Q: What does HSE06 on r2SCAN geometries give for an O atom (bonded to 3 In and 1 Zn; 3.83 Å from the defect) at interstitial H (charge +1; as a hydroxyl; nearest metals In at 2.6 Å, In at 2.6 Å, In at 2.7 Å, In at 3.1 Å and In at 3.3 Å) in amorphous phase of In-Ga-Zn-O with 3:1:2 cation stoichiometry (remark: such values missed their lab check; a learned potential made the glass; the sign means little, as η is near 1)?
A: The C_Q (e²qQ/h) of ¹⁷O is -1.36 MHz.

Task: estimate the r2SCAN+rVV10 result for La/Nb-codoped Hf₀.₅Zr₀.₅O₂ in the antipolar Pbca phase, 12.5 cation% La and 12.5 cation% Nb (unstressed, disorder represented by a single Hf₁₂Zr₁₂La₄Nb₄O₆₄ quasirandom cell) (remark: not checked against measurements).
Answer: calculated bandgap energy (counting any defect levels) 3.08 eV

Task: estimate the PBE0-D3(BJ) result for the gas-phase reaction InMe2(dmp) + HF → InMeF(dmp) + CH4 (dmp: 3-dimethylaminopropyl) (remark: not checked against measurements; the barrier from the reactants' complex may be much higher).
Answer: one-step enthalpic barrier at 298 K, measured from the isolated reactants 9.5 kJ/mol and entropy change from separated reactants to the transition state of one step (298 K, 1 bar) -146 J/(mol K)

Q: What does RPBE on rescaled r2SCAN geometries give for a freestanding 0.72-nm-thick (110)-oriented thin film of Al₃Sc in Pm3̄m (thickness 5 atomic layers, two Al-terminated surfaces, plus an ordered top-side H adlayer, areal density 4.2 at./nm², T = 300 K, I ∥ [001]) (remark: not checked against measurements)?
A: The ballistic Landauer conductance per width is 6.59 G₀/nm, the area-normalized ballistic conductance is 0.699 ×10¹⁵ S/m², the area-normalized ballistic conductance relative to bulk is 1.22, the fraction of bulk conductivity at the same constant scattering time is 0.812 and the ballistic conductance relative to the clean film along the same crystal direction is 0.901.